Simulation summary

Calculations on Cu₄HfSe₄ (I4̄2m) with derived from AMSET without the carriers' screening of phonons (r2SCAN's bands fitted to HSE06's, with spin-orbit coupling), and from the phonons' Boltzmann equation (r2SCAN) yield an n-type zT_max at 600 K with κ_lat extrapolated from 300 K of 0.609.
With derived from AMSET without the carriers' screening of phonons (r2SCAN's bands fitted to HSE06's, with spin-orbit coupling), and from the phonons' Boltzmann equation (r2SCAN+rVV10), we obtain for YSb₃S₆ (P2₁/m) an n-type zT_max at 600 K with κ_lat extrapolated from 300 K of 0.211.